Computed values

Sn_i in tin disulfide (space group Fd-3m) (in the growth that favours it most) was studied in r2SCAN with HSE06 band edges (remark: further charges may be stable), where its formation energy with Fermi level at valence band top (charge +4) equals -3.63 eV, its formation energy with Fermi level at valence band top (charge +3) equals -2.70 eV and its formation energy with Fermi level at valence band top (charge +2) equals -2.14 eV.

Within r2SCAN meta-GGA, V_C^× in Mn4GaGeC2 (space group P-6m2) (C-rich) is found to have a formation energy of 0.36 eV.

A chemically disordered alloy of Sc0.733Y0.267Si (space group Cmcm) was studied in r2SCAN meta-GGA, where its volume equals 19.1 Å³/atom.

The Ga_In-N_O complex in cubic indium oxide was studied in HSE06 hybrid DFT (remark: the host may rearrange around Ga_In–N_O(+4); N_O(+5) may not be converged), where its binding energy (positive if they attract) (Fermi level at the host's own trapped hole's level) equals 0.35 eV.

K_Ba in podlesnoite (BaCa2(CO3)2F2) was studied in r2SCAN with HSE06 band edges (remark: further charges may be stable), where its zero phonon line (electron capture at charge 0) equals 5.16 eV, its relaxation energy (electron capture at charge 0) equals 1.30 eV, its mean phonon energy (electron capture at charge 0) equals 77 meV, its lower bound on the Huang Rhys factor (electron capture at charge 0) equals 16.8, its classical barrier to nonradiative capture (electron capture at charge 0) equals 2.87 eV and its emission peak if radiative (electron capture at charge 0) equals 3.86 eV.

V_Sb in Sr3Al3Ge2SbO14 (space group P321) (in the growth that favours it most) was studied in r2SCAN with HSE06 band edges (remark: further charges may be stable), where its formation energy with Fermi level at valence band top (charge +3) equals 4.64 eV, its formation energy with Fermi level at valence band top (charge +2) equals 4.86 eV, its formation energy with Fermi level at valence band top (charge +1) equals 6.08 eV, its formation energy with Fermi level at valence band top (charge 0) equals 7.70 eV, its formation energy with Fermi level at valence band top (charge -1) equals 9.60 eV and its formation energy with Fermi level at valence band top (charge -2) equals 12.45 eV.

Within r2SCAN+rVV10 with HSE06 band edges, Mg_Al in CaAl2Te4 (space group P4/nbm) (site 2d at 0.75 0.25 0.5) (remark: further charges may be stable) is found to have a transition level above valence band (0/-1) of 0.10 eV and a transition level below conduction band (0/-1) of 1.88 eV.

Te_I in rubidium triiodide (space group Pnma) (site 4c at 0.13 0.25 0.54) was studied in r2SCAN+rVV10 with HSE06 band edges (remark: further charges may be stable), where its transition level above valence band (+1/-1) equals 1.04 eV and its transition level below conduction band (+1/-1) equals 1.54 eV.

Within PBE0, the Si_Sc-V_Sc complex in cubic scandium oxide (remark: the host may rearrange around Si_Sc–v_Sc(+3); the host may rearrange around Si_Sc–v_Sc(+2)) is found to have a transition level above valence band (+3/+2) of 0.95 eV.

Within r2SCAN with HSE06 band edges, H_i in Ca3Ge4 (space group P6_3/m) (remark: further charges may be stable) is found to have a transition level above valence band (+1/-1) of 0.43 eV and a transition level below conduction band (+1/-1) of 0.26 eV.

a (10-1)-oriented Hg2(H4TeO6)(H6TeO6)·2H2O surface (space group P-1) (a half-occupied layer of H termination above H, HO, O, HO2 (out of HO3), Hg and Te and, on the other side, H termination above O (out of HO3), a half-occupied layer of H and H) was studied in r2SCAN+rVV10, where its mean tensile surface stress averaged over directions equals -0.1 N/m.

Within r2SCAN+rVV10, a (0001)-oriented In2Bi surface (space group P6_3/mmc) (a half-occupied layer of In termination above InBi) is found to have an outer atoms move out from slab middle (In) of -0.25 Å.

Within HSE06 hybrid DFT, a (11-1)-oriented Cu2ZnSiSe3S surface (space group Cm) (a half-occupied layer of Zn termination above S, from the bulk band edges) is found to have an ionization energy of 5.74 eV.

Within r2SCAN with HSE06 band edges, O_i in NaLi3SiO4 (space group I4_1/a) is found to have a transition level above valence band (+1/0) of 0.97 eV, a transition level below conduction band (+1/0) of 5.50 eV, a transition level above valence band (0/-1) of 3.03 eV, a transition level below conduction band (0/-1) of 3.44 eV, a transition level above valence band (-1/-2) of 4.21 eV and a transition level below conduction band (-1/-2) of 2.27 eV.

Mo_As in barium arsenate (space group R-3m) (in the growth that favours it most) was studied in r2SCAN with HSE06 band edges, where its formation energy with Fermi level at valence band top (charge +1) equals -3.75 eV, its formation energy with Fermi level at valence band top (charge 0) equals 0.81 eV and its formation energy with Fermi level at valence band top (charge -1) equals 6.21 eV.

N_Te in KAgHfTe2Se (space group P2_1/m) (site 2e at 0.41 0.25 0.63) was studied in HSE06 hybrid DFT, where its transition level above valence band (0/-1) equals 0.03 eV and its transition level below conduction band (0/-1) equals 0.59 eV.